Calculated properties

hydroxylated wurtzite ZnO(0001), with 5.6 bridging OH per nm², surface O atom (bonded to H and Zn, and to In of the adsorbate; donating an H bond to O; 0.6 Å above the adsorbate-free surface's top heavy atom) beside the adsorbed product of the step O-InMe2* + H2O → O-InMe(OH)* + CH4 (earlier: InMe3 binds at O-H and loses Me as CH4), coverage 0.92 per nm²
functional: r²SCAN ΔSCF on r²SCAN+rVV10 geometries
remark: its lab check passed, but had no case like this; the slab has an unscreened polarization field; the product may have lower forms
final-state contribution to the O 1s core-level shift relative to the substrate peak: 1.01 eV

an O vacancy with added S near the interface of amorphous Al2O3 on amorphous InGaZnO4, 2.4 Å into the amorphous InGaZnO4 from interface 1
functional: r2SCAN meta-GGA
remark: one site in one model; shallow levels aren't counted; includes a wider rearrangement of the stack
thermodynamically stable charge state with E<sub>F</sub> at the valence band maximum of amorphous InGaZnO<sub>4</sub>: 2 e
charge state of lowest formation energy at the conduction band minimum of amorphous InGaZnO<sub>4</sub>: 0.00 e

a-Si<sub>3</sub>N<sub>4</sub> with an areal density of 4.3 per nm² for NH<sub>2</sub> and 4.3 per nm² for NH, Mo(C6H6)2 adsorbed on a full inhibitor layer of acetic acid (bound by AcOH + NH2* → C2H3O2* + NH3; 4.3 per nm²), supercell area 1.16 nm², p<sub>gas</sub> = 10 Pa
functional: transition-state theory on r²SCAN+rVV10
remark: not checked against measurements; a structure isn't fully relaxed; one patch of a glass that a learned potential made; the slab has a lower form; with estimated vibrations
lg θ<sub>eq</sub> for molecular adsorption at 250 °C, with no reactions considered: -6.2

amorphous 2:1:3 indium-gallium-zinc oxide, O atom (bonded to 2 In and 1 Ga; 2.88 Å from the defect) at an O vacancy holding one H (charge -1; as H on metal; the missing O was bonded to 2 In, 1 Ga and 1 Zn; nearest metals In at 2.1 Å, Zn at 2.1 Å, Ga at 2.1 Å, In at 2.2 Å and Zn at 3.3 Å)
functional: HSE06 on r²SCAN geometries
remark: such values missed their lab check; a learned potential made the glass; metals trap two of the electrons, and in HSE06 such forms are almost never as stable as charge +1; includes a lasting rearrangement of the glass
¹⁷O QCC (C_Q): -5.50 MHz

a free-standing (101) film of 6 cation layers cut from tetragonal (P42/nmc) ZrO2, indexed on a 3.6 × 3.6 × 5.2 Å cell, 1×2 cell, bare, doped with 2 Y for Zr and 1 O vacancy per 91 Å² cell, dopants in the second cation layer
functional: r²SCAN+rVV10
remark: not checked against measurements
ΔE<sub>sol</sub> (host + bixbyite Y<sub>2</sub>O<sub>3</sub> → doped host + monoclinic ZrO<sub>2</sub>): -0.559 eV per Y
vacuum-level step change ΔΔE_vac (doped minus undoped, dopant side minus opposite side): -0.54 eV

the gas-phase dissociative ionization e⁻ + C2H3 → C2H2 + H⁺ + 2 e⁻, parent molecule: vinyl radical
functional: PBE0-D3(BJ)//ωB97X-D3(BJ)
remark: not checked against measurements
thermochemical threshold at 0 K: 15.36 eV

InGaZnO<sub>4</sub> quenched into the amorphous state at 270 K ps⁻¹, H that isn't a hydroxyl's at an O vacancy holding one H (charge 0; with one electron trapped on metals)
functional: r2SCAN meta-GGA
remark: not checked against measurements; a learned potential made the glass; such forms are almost never the stable ones; some sites may ionize in a larger cell; some sites aren't minima in HSE06
¹H hyperfine Fermi contact term (11-site average): 32 MHz
lowest isotropic hyperfine constant of ¹H across 11 sites: 5 MHz
highest isotropic hyperfine constant a<sub>iso</sub> of ¹H across 11 sites: 138 MHz
1σ scatter of the ¹H Fermi contact coupling over 11 sites: 39 MHz

wurtzite Al0.75Sc0.25N with In on 2.08% of the cation sites, stress-free, one quasi-random Al35Sc12InN48 cell, single domain
functional: GGA-PBEsol
remark: not checked against measurements
piezoelectric constant e<sub>33</sub>: 2.27 C m⁻²
piezoelectric constant e<sub>31</sub>: -0.73 C m⁻²
piezoelectric constant e<sub>15</sub>: -0.29 C m⁻²
e<sub>31</sub>,eff of a substrate-clamped thin film: -1.98 C m⁻²

reaction of Si(OH)<sub>2</sub>F-OH with HF in water that breaks the Si-O bond, 3 additional explicit water molecules, 1 M etchant, associative pathway, not the lowest path found
functional: ωB97M-V/SMD//B3LYP-D4
remark: this method missed its lab check
Gibbs free energy barrier at 25 °C (largest rise from the reactants or any preceding minimum): 44.4 kJ/mol

intermediate in the aqueous cleavage of the Sn-O bond of Sn(OH)3-OIn(OH)2(H2O) (a cluster model of an oxide of In, Ga, Zn or Sn, such as IGZO or ITO) by HF with H3O⁺, 3 further explicit waters, etchant at 1 mol/L, its parts already together, a path on which the metal first binds the new group; at this point: with the bond whole and a new group other than water on the metal
functional: B3LYP-D4/C-PCM
length of the Sn–O bond to the leaving group: 2.145 Å
new Sn–F bond length: 2.039 Å
bond angle between the newly attached and departing groups: 86 deg

gaseous VOBr, name: bromooxovanadium
functional: ωB97X-D3(BJ)
Hirshfeld partial charge on vanadium: 0.64 e
Hirshfeld partial charge on oxygen: -0.36 e
Hirshfeld partial charge on bromine: -0.27 e
Hirshfeld spin population ρ<sub>spin</sub>(V): 2.14
Hirshfeld spin population ρ<sub>spin</sub>(O): -0.15
Hirshfeld spin population ρ<sub>spin</sub>(Br): 0.02

diamond (C), substitutional Zn dopant (Zn<sub>C</sub>), q = +1, 3 unpaired spins
functional: r2SCAN meta-GGA
isotropic on-site force constant of Zn: 29.8 eV/Å²

1L-SnS (SnS-type), with +4% strain applied along armchair at constant zigzag lattice parameter, initialized polar and then relaxed
functional: HSE06 on r²SCAN+rVV10 geometries
remark: not checked against measurements
computed band-gap energy: 2.27 eV

AlN (wurtzite), B content 8.33% of cation sites, (0001) thin film under +1% biaxial strain, one quasirandom Al<sub>44</sub>B<sub>4</sub>N<sub>48</sub> supercell, monodomain state
functional: GGA-PBEsol
remark: the same calculation in r2SCAN+rVV10 missed its lab check
d33,f (clamped film, out-of-plane): 5.15 pm/V

bare Mo(110) surface, reaction MoCp2H2 → C10H11Mo* + H* (by C-H scission; MoCp2H2 = bis(cyclopentadienyl)dihydridomolybdenum) at a full inhibitor layer of (dimethylamino)trimethylsilane (bound by SiMe3(NMe2) → SiC5H14N* + ½ H2; 2.0 per nm²), supercell area 1.54 nm², p<sub>gas</sub> = 10 Pa
functional: transition-state theory on optB88-vdW//r²SCAN+rVV10
remark: not checked against measurements; from a constrained structure, not a true saddle; the inhibitors move aside, over an unknown barrier; the top may be a constrained point on the way into the layer; with estimated vibrations
Arrhenius activation energy of the surface reaction starting from the adsorbed state at 250 °C: 0.70 eV
log k (base 10, k in s⁻¹) for the surface reaction from the adsorbed state at 250 °C: 5.4
log10 of the reverse rate constant in s⁻¹ at 250 °C: -6.8
log10 γ (γ = reaction probability per collision) at 250 °C: -5.3

polar orthorhombic (Pca21) ZrO<sub>2</sub> with Mg on 3.12% of the cation sites and W on 3.12% of the cation sites, zero stress, single Zr<sub>30</sub>MgWO<sub>64</sub> SQS, single domain, axis 1 ∥ long axis, axis 3 ∥ P (fluorite reference)
functional: GGA-PBEsol
remark: not checked against measurements
piezoelectric strain coefficient d<sub>33</sub>: -2.5 pm/V
piezoelectric strain coefficient d<sub>31</sub>: -3.9 pm/V
piezoelectric strain coefficient d<sub>32</sub>: -2.9 pm/V
piezoelectric strain coefficient d<sub>15</sub>: -3.9 pm/V
piezoelectric strain coefficient d<sub>24</sub>: 9.8 pm/V
effective d33,f of a film clamped by its substrate, along c: -4.59 pm/V

gas-phase ion-pair formation e⁻ + GaMe(NiPr2) → Ga(NiPr2)⁺ + CH3⁻ + e⁻
functional: B2GP-PLYP-D3(BJ)//ωB97X-D3(BJ)
remark: not checked against measurements
thermochemical threshold at 0 K: 8.18 eV

sixth transition state in the aqueous cleavage of the Si-N bond of SiF3-N(SiH3)2 (a cluster model of silicon nitride) by water (helped by HF), 3 further explicit waters, etchant at 1 mol/L, associative path; at this point: Si-N breaks
functional: B3LYP-D4/C-PCM
length of the Si–N bond to the leaving group: 2.338 Å
imaginary frequency magnitude: 178 cm-1

cubic Y<sub>2</sub>O<sub>3</sub> [Ia-3, #206], substitutional Si impurity at the Y site (Si<sub>Y</sub>), lowest-energy structure taken separately for each charge
functional: r2SCAN meta-GGA
remark: the supercell may bias an open shell's anisotropy; not checked against measurements
(dE_f/dε_∥)_min over orientations, (001) biaxial strain, tension positive, q = +2, E<sub>F</sub> = E<sub>VBM</sub>: 51 meV/%
(dE_f/dε_∥)_max over orientations, (001) biaxial strain, tension positive, q = +2, E<sub>F</sub> = E<sub>VBM</sub>: 135 meV/%
strain derivative of the defect formation energy for uniaxial stress along [110] (tensile strain positive), charge state +2, E<sub>F</sub> at the VBM, minimum over defect orientations: 11 meV/%
upper limit over orientations of the formation energy vs. tensile strain slope, uniaxial stress along [110], charge +2, Fermi energy at the valence band edge: 82 meV/%

H at the (10-11)[1-210] symmetric tilt grain boundary in hcp Ru, solute in interstitial positions, 7.6 per nm² of boundary area
functional: LAK + Landauer transport
remark: the same calculation in r2SCAN missed its lab check on pure metals' clean boundaries
change in specific resistance relative to the clean grain boundary: 0.078 fΩ m²
areal resistance: 0.365 fΩ m²
average probability of electron reflection: 37.3 %
area-normalized Landauer conductance: 1.021 ×10¹⁵ S/m²

all-amorphous SiO<sub>2</sub>-on-InGaZnO<sub>4</sub> stack, O atom (bonded to 2 Ga at 1.81 to 1.82 Å with an angle of 112°; 1.8 Å from the defect's centre; 3.9 Å into the amorphous InGaZnO4 from the interface) at a Ga vacancy with added H (charge +1; spin moment 1 μB; 2.8 Å into the amorphous InGaZnO4 from the interface) in a stack
functional: r²SCAN ΔSCF on HSE06 geometries
remark: atoms' shifts narrowly missed their lab check; one small model of the interface; the mean of any spin-split line; includes a wider rearrangement of the stack
O 1s core-electron binding energy shift (ΔCEBE), zeroed at the interior average of the amorphous InGaZnO<sub>4</sub> film without the defect: -0.29 eV

amorphous 1:3:2 indium-gallium-zinc oxide, Ga atom (bonded to 4 O; 3.87 Å from the defect) at an O vacancy (charge 0; the missing O was bonded to 1 In, 1 Ga and 1 Zn; nearest metals Zn at 1.7 Å, In at 2.0 Å, Ga at 2.6 Å, Zn at 3.2 Å and Ga at 3.6 Å)
functional: HSE06 on r²SCAN geometries
remark: such values missed their lab check; a learned potential made the glass; the sign means little, as η is near 1
⁷¹Ga quadrupole coupling C_Q (eQV_zz/h): 9.2 MHz

Co native oxide surface model: wurtzite CoO(0001), 5.7 OH/nm², all bridging, reaction O-H* + HfCl4 → O-HfCl3* + HCl, supercell area 1.40 nm², p<sub>gas</sub> = 10 Pa
functional: transition-state theory on r²SCAN+rVV10
remark: this method missed its lab check on sticking probabilities; includes a rearrangement of the surface; other bonds change too; the products lie above the transition state; the saddle covers only an earlier part of the step; the saddle covers only part of the step; with estimated vibrations
log10(net TOF / s⁻¹) at 150 °C, without competing reactions: 2.8
log10(net TOF / s⁻¹) at 250 °C, without competing reactions: 4.1
log10(net TOF / s⁻¹) at 350 °C, without competing reactions: 4.1
log10(net TOF / s⁻¹) at 450 °C, without competing reactions: 4.0

single Co_Ir defect on a site 0.7 Å under the stepped (211) surface of Ir
functional: rev-vdW-DF2
remark: this method missed its lab check on pure metals
substitution energy relative to bulk Ir and ferromagnetic bulk Co: 0.09 eV
E<sub>seg</sub> (vs. equivalent site 4.6 Å deep, negative when this site is preferred): -0.13 eV

gas-phase reaction Ru(hfac)3 + H2O → Ru(OH)(hfac)2 + Hhfac, hfac: hexafluoroacetylacetonato
functional: ωB97M(2)//PBE0-D3(BJ)
remark: not checked against measurements
reaction enthalpy at 298 K: 160.7 kJ/mol

Cu [Fm-3m, #225], substitutional-interstitial F-O pair (F on the Cu site), supercell, N<sub>sites</sub> = 108
functional: r2SCAN meta-GGA
remark: not checked against measurements; the interaction reaches far, so further shells and periodic images may matter
binding energy (most stable structure identified, positive for attraction and negative for repulsion): 0.765 eV

ZrAl<sub>3</sub> [I4/mmm, #139], Al randomly substituted for Zr, D0_23 structure, 2.9 defects per 100 lattice sites, i.e. 12% of the Zr sublattice
functional: GGA-PBEsol
density of states at the Fermi level: 0.30 states/(eV atom)

hydroxylated monoclinic ZrO2(-111), with 4.5 bridging OH per nm², reaction O-H* + MoO2Cl2 → O-MoO2Cl* + HCl at a full inhibitor layer of (dimethylamino)trimethylsilane (bound by SiMe3(NMe2) + H* → SiC3H9* + C2H7N; 3.0 per nm²), less one molecule per cell,, 1.33 nm² cell, gas at 10 Pa
functional: transition-state theory on ωB97M-V//r²SCAN+rVV10
remark: not checked against measurements; from a constrained structure, not a true saddle; the products lie above the transition state; with estimated vibrations
log10 γ (γ = reaction probability per collision) at 400 °C: 0.0

ScAl<sub>3</sub> [Pm-3m, #221], isolated 1.02 nm thick (100) slab, 5 atomic layers thick, Al-terminated top and bottom, current in the [011] direction at 300 K
functional: RPBE on rescaled r²SCAN geometries
remark: not checked against measurements
width-normalized ballistic conductance at ΔE<sub>F</sub> = -0.2 eV: 7.15 G₀/nm
width-normalized ballistic conductance at ΔE<sub>F</sub> = -0.1 eV: 6.49 G₀/nm
width-normalized ballistic conductance at ΔE<sub>F</sub> = +0.1 eV: 8.18 G₀/nm
width-normalized ballistic conductance at ΔE<sub>F</sub> = +0.2 eV: 8.75 G₀/nm

step in which adsorbed Ta(CH<sub>3</sub>)<sub>3</sub>Cl<sub>2</sub> and adsorbed AlH<sub>2</sub> react to give adsorbed Ta(CH<sub>3</sub>)<sub>3</sub>Cl and adsorbed AlH<sub>2</sub>Cl on Al-terminated Al<sub>3</sub>Ta(110)
functional: harmonic transition-state theory on rev-vdW-DF2
remark: this method missed its lab check on barriers; an adsorbed state has a lower form, perhaps behind a barrier; the path may rise further; only an estimate, as no saddle converged
200 °C forward rate constant per site at unit coverages, log10(k/s⁻¹): 9.6
300 °C forward rate constant per site at unit coverages, log10(k/s⁻¹): 9.8
400 °C forward rate constant per site at unit coverages, log10(k/s⁻¹): 10.0

zinc-blende AlAs [F-43m], Hf on Al's site, charge +1, no free-carrier scattering, 1e20 defects/cm³, 300 K, relaxation-time approximation
functional: HSE06 (partly with r²SCAN force constants) + T-matrix and Boltzmann transport
remark: the same calculation in r2SCAN missed its lab check on dopants that give free carriers; the defect's scattering is probably a little low
ν at 50% cumulative κ<sub>L</sub>: 2.6 THz
mean free path below which phonons carry 50% of the heat: 83 nm

2H-WS<sub>2</sub> (P63/mmc) doped on the W site to Ta/(Ta + W) = 12.5% (2.3×10²¹ cm⁻³), layered bulk, neutral dopants in a periodic supercell, undoped r2SCAN+rVV10 lattice parameters, without SOC
functional: r²SCAN on r²SCAN+rVV10 geometries
remark: not checked against measurements
doping-induced shift of the lowest level of the split conduction band edge: 0.087 eV
spectral weight of the lowest level formed by splitting of the conduction band edge E<sub>c</sub>: 68 %
energy of the second-lowest split conduction-band-edge level in the doped crystal relative to the undoped edge: 0.163 eV
spectral weight of the second-lowest level of the split conduction band edge: 23 %